Calculations on a Cl atom (in Cl3Si; bonded to Si) of the adsorbed product of the step SiCl3* → SiCl2* + Cl* (earlier: Si2Cl6 dissociates at its bond to SiCl3; SiCl3 = trichlorosilyl) on bare monoclinic-phase ZrO<sub>2</sub> (-111) substrate (θ = 0.75 nm⁻²) with PBEsol ΔSCF on r2SCAN+rVV10 geometries (remark: its lab check passed, but had no case like this; the product may have lower forms) yield a core-level Cl 2p3/2 binding energy (from the vacuum level of the adsorbate-free surface, calibrated to one measured line) of 203.85 eV.
Calculations on a Cl atom (bonded to In, and to Hf of the surface) of intact adsorbed InCl3 on amorphous HfO2 with 6.7 OH per nm² (coverage 0.84 per nm²) with PBEsol ΔSCF on r2SCAN+rVV10 geometries (remark: its lab check passed, but had no case like this; one small patch, and a learned potential made the glass) yield a core-level Cl 2p3/2 binding energy (from the vacuum level of the adsorbate-free surface, calibrated to one measured line) of 203.27 eV.
Calculations on a Cl atom (in ClH2Si; bonded to Si; accepting an H bond from N) of the adsorbed product of the step N-H* + SiH2Cl2 → N-SiH2Cl* + HCl on silicon (100) surface (2×1) whose dimers each carry one hydrogen atom and one NH<sub>2</sub> group, with all the groups on the same side of the row (θ = 0.85 nm⁻²) with r2SCAN ΔSCF on r2SCAN+rVV10 geometries (remark: its lab check passed, but had no case like this; the product may have lower forms) yield a core-level Cl 2p3/2 binding energy (from the vacuum level of the adsorbate-free surface, calibrated to one measured line) of 204.22 eV.
With r2SCAN ΔSCF on r2SCAN+rVV10 geometries, we obtain for a Cl atom (bonded to 2 Ga of the surface; one of 2 alike) of reacted Si2Cl6 (split into Cl4Si2 (on O) and 2 × Cl (on Ga)) on bare (010)-oriented β-Ga<sub>2</sub>O<sub>3</sub> surface (θ = 0.73 nm⁻²) (remark: its lab check passed, but had no case like this; the surface is metastable, as it has a lower form; other products may be lower) a core-level Cl 2p3/2 binding energy (from the vacuum level of the adsorbate-free surface, calibrated to one measured line) of 205.28 eV.
Calculations on a Cl atom (bonded to Si) of intact adsorbed SiH2Cl2 on bare (10-10)-oriented β-Si<sub>3</sub>N<sub>4</sub> surface (θ = 0.76 nm⁻²) with HSE06 ΔSCF on r2SCAN+rVV10 geometries (remark: its lab check passed, but had no case like this; at best metastable, as a reacted form is lower) yield a core-level Cl 2p3/2 binding energy (from the vacuum level of the adsorbate-free surface, calibrated to one measured line) of 206.32 eV.
Calculations on a Cl atom (in Cl4W; bonded to W, and to Al of the surface; one of 2 alike) of the adsorbed product of the step WCl5 → WCl4* + Cl* on bare Al(111) (coverage 0.91 per nm²) with RPBE ΔSCF on r2SCAN+rVV10 geometries (remark: its lab check passed, but had no case like this; the product may have lower forms) yield a core-level Cl 2p3/2 binding energy (from the Fermi level, calibrated to one measured line) of 199.09 eV.
With r2SCAN ΔSCF on r2SCAN+rVV10 geometries, we obtain for a Cl atom (in Cl3Si; bonded to Si; one of 3 alike) of reacted SiCl4 (split into Cl3Si (on C) and Cl (on C)) on bare diamond(100), with symmetric dimers (2×1) (θ = 0.99 nm⁻²) (remark: its lab check passed, but had no case like this; other products may be lower) a core-level Cl 2p3/2 binding energy (from the vacuum level of the adsorbate-free surface, calibrated to one measured line) of 205.26 eV.
Calculations on a Cl atom (bonded to Hf, and to La of the surface) of intact adsorbed HfCl4 on (0001) face of hexagonal-phase La<sub>2</sub>O<sub>3</sub> after hydroxylation, with OH at an areal density of 10.0 nm⁻² (θ = 0.83 nm⁻²) with r2SCAN ΔSCF on r2SCAN+rVV10 geometries (remark: its lab check passed, but had no case like this; one of several forms of this termination; the surface is metastable, as it has a lower form; a bond of the surface opens; a little less sure, as it converged slowly) yield a core-level Cl 2p3/2 binding energy (from the vacuum level of the adsorbate-free surface, calibrated to one measured line) of 202.40 eV.
Calculations on a Cl atom (bonded to Mo) of intact adsorbed MoO2Cl2 on clean wz-ZnO(10-10) surface (θ = 0.75 nm⁻²) with HSE06 ΔSCF on r2SCAN+rVV10 geometries (remark: its lab check passed, but had no case like this; partly dissociated, with a bond stretched by over 18%; at best metastable, as a reacted form is lower; less sure, as electrons probably drifted into a level that the hole pulls down) yield a core-level Cl 2p3/2 binding energy (from the vacuum level of the adsorbate-free surface, calibrated to one measured line) of 204.40 eV.
Calculations on a Cl atom (in Cl2Si; bonded to Si; accepting an H bond from O; Cl-Si 2.23 Å) of the adsorbed product of the step O-H* + O-SiCl3* → (O)2SiCl2* + HCl (earlier: SiCl4 binds at O-H and loses Cl as HCl) on hydroxylated α-Al<sub>2</sub>O<sub>3</sub> (0001) facet with bridge-bonded OH at a surface concentration of 15.3/nm² (θ = 0.73 nm⁻²) with PBEsol ΔSCF on r2SCAN+rVV10 geometries (remark: its lab check passed, but had no case like this; the product may have lower forms) yield a core-level Cl 2p3/2 binding energy (from the vacuum level of the adsorbate-free surface, calibrated to one measured line) of 202.69 eV.
With r2SCAN ΔSCF on r2SCAN+rVV10 geometries, we obtain for a Cl atom (bonded to As and In of the surface) of reacted ClF3 (split into Cl (on As and In), F (on Ga), F (on In) and F (on Ga and In)) on clean In<sub>0.5</sub>Ga<sub>0.5</sub>As(110) (θ = 0.69 nm⁻²) (remark: its lab check passed, but had no case like this; the alloy is an ordered stand-in; other products may be lower) a core-level Cl 2p3/2 binding energy (from the vacuum level of the adsorbate-free surface, calibrated to one measured line) of 203.77 eV.
With PBEsol ΔSCF on r2SCAN+rVV10 geometries, we obtain for a Cl atom (in Cl3Ti; bonded to Ti) of the adsorbed product of the step TiCl4 → TiCl3* + Cl* on bare Ir(111) (coverage 0.98 per nm²) (remark: its lab check passed, but had no case like this; the product may have lower forms) a core-level Cl 2p3/2 binding energy (from the Fermi level, calibrated to one measured line) of 198.14 eV.
With RPBE ΔSCF on r2SCAN+rVV10 geometries, we obtain for a Cl atom (bonded to Al, and to Cu of the surface; one of 2 alike) of intact adsorbed AlMeCl2 on bare Cu(111) slab (θ = 1.14 nm⁻²) (remark: its lab check passed, but had no case like this) a core-level Cl 2p3/2 binding energy (from the Fermi level, calibrated to one measured line) of 198.60 eV.
With RPBE ΔSCF on r2SCAN+rVV10 geometries, we obtain for a Cl atom (bonded to 3 Co of the surface) of the adsorbed product of the step WCl5 → WCl4* + Cl* on bare Co(0001) (coverage 1.19 per nm²) (remark: its lab check passed, but had no case like this; the program warned about the relaxation's electronic state; the product may have lower forms) a core-level Cl 2p3/2 binding energy (from the Fermi level, calibrated to one measured line) of 198.61 eV.
With PBEsol ΔSCF on r2SCAN geometries, we obtain for an added Cl atom (bonded to 1 Al at 2.24 Å and 2 Hf at 2.59 to 2.63 Å; 1.9 Å into the amorphous HfO2 from the electrode's outer plane) at Cl on O's site (1.9 Å into the amorphous HfO2 from the electrode's outer plane) in a stack of Ti<sub>3</sub>AlC(001)/amorphous HfO<sub>2</sub>/Ti<sub>3</sub>AlC(001) (remark: atoms' shifts narrowly missed their lab check; one small model of the interface; the stack's own moments are left out; the oxide's binding energies are probably too high) a core-level Cl 2p3/2 binding energy (from the Fermi level, calibrated to one measured line) of 200.37 eV.